Computed values

HSE predicts that GaBr2I (space group No. 194) has a cell volume per atom of 43.5 Å3/atom.

r²SCAN+rVV10 gives SnGe3Se2Te2 (space group No. 160) (-0.75% uniaxial strain along [1-100]) an effective mass of electrons of 0.27 mₑ.

r²SCAN predicts that triiron aluminide (space group No. 139) (-1% biaxial strain in the (001) plane) has a density of states within about 0.2 eV of the Fermi energy of 0.752 states/eV per atom, a spin polarization near EF of -47.80 % and a largest atomic spin magnetic moment of 2.552 μB. Experimentally, unstrained Fe3Al (ordered bcc, Fm-3m) has an ordered moment of 2.14 μB (for Fe, Fe site with eight Fe neighbours).

RPA@r²SCAN gives WMoCo2 (space group No. 123) a ΔHf of 0.12 eV atom⁻¹.